Computed values

Compound  Space group  Case  Theory  Remark  Result  lab value
BeAlGaO4  P2_1/m  -  MACE-MPA-0 (machine-learned potential)  -  transverse speed of sound in a polycrystal 4.043 km/s; elastic Debye temperature 604.0 K  -
epsilon-InSe  -  atomically thin sheet, 3 layers  PBE+D3(BJ)  -  cleavage energy 0.30 J/m2  -
In2GaAlN4  Pm  -  r2SCAN  -  volume 13.1 Å³/atom  -
Sr2CuO3  Immm  neutral point defect V_O (next to 2 Cu), 30-atom cell  PBE  -  largest shift of a host atom 0.158 Å  -
La2SbBi  R-3m  -  PBEsol  -  volume 34.4 Å³/atom  -
alpha-ZrSi  -  neutral point defect O_i, 32-atom cell, Si-rich  MACE-MPA-0 (machine-learned potential)  -  formation energy -2.36 eV  -
SnCuPF  P4/mmm  -  PBEsol  -  density of states within about 0.4 eV of the Fermi level 0.151 states/eV per atom; shear modulus (Hill average) 37.40 GPa; Young's modulus (Hill average) 96.79 GPa; elastic constant C11 102.9 GPa; elastic constant C12 44.29 GPa; elastic constant C13 40.19 GPa  -
Pt3PdSi2  C222  neutral point defect V_Pt (site 3 of 3), 24-atom cell  LDA  -  density of states within about 0.4 eV of the Fermi level 0.346 states/eV per atom  -
(010) NiSi surface  Pmmn  9.8 Å film  PW91  -  work function 4.94 eV  NiSi (Pnma): work function 4.82 eV
(11-20) ordered Ga0.2Al0.8As surface  R3m  6.1 Å film  MACE-MPA-0 (machine-learned potential)  -  surface energy 0.64 J/m2  -
ordered Zr0.25Ti0.75O2  Pm  neutral point defect V_O (site 2 of 8), 24-atom cell, from the pure elements  MACE-MPA-0 (machine-learned potential)  doubtful  formation energy 5.93 eV  -
CdBiS2Cl  Pnma  (001) surface, 12.5 Å film  LDA  -  electron affinity 4.41 eV  -
Fe2CoNiB2  Fmm2  -  MACE-MPA-0 (machine-learned potential)  -  shear modulus (Hill average) 120.9 GPa; Young's modulus (Hill average) 308.4 GPa  -
(010) BaSnS2 surface  P2_1/c  12.5 Å film  PBE  -  surface energy 0.19 J/m2  -
gamma′-Cu3Al  -  neutral point defect Cu_Al, 32-atom cell, Al-rich  SevenNet-0 (machine-learned potential)  -  formation energy 1.23 eV  -
(010) Ga2AlN3 surface  Immm  8.3 Å film  PET-OMat-S (machine-learned potential)  -  surface energy 0.91 J/m2  -
AuI  P4_2/ncm  atomically thin sheet, 3 layers  rVV10  -  ionization energy 4.89 eV  -
TaWSi4  C2/m  neutral point defect V_W, 36-atom cell, from the pure elements  r2SCAN  -  formation energy 4.09 eV  -
MgZn4SSe4  R3m  (11-20) surface, 4.0 Å film  vdW-DF-C09  -  ionization energy 6.05 eV  -
(001) MnS2 surface  Pa-3  8.3 Å film  PBE  -  surface energy 0.77 J/m2  -
wurtzite BP  P63mc  Te substituting for P, 1 in 18  SevenNet-l3i5 (machine-learned potential)  -  substitution energy 2.11 eV  -
NaGe3P3  Pmc2_1  point defect Si_P (site 1 of 3), 1 in 12  PET-MAD-S 1.6 (machine-learned potential)  -  substitution energy 1.33 eV  -
(100) BiNbTe4 surface  Pmn2_1  7.6 Å film  PET-OMAD-S (machine-learned potential)  -  surface energy 0.30 J/m2  -
PbSnO2  Pmm2  atomically thin sheet, 2 layers  HSE06  doubtful  electron affinity 2.97 eV  -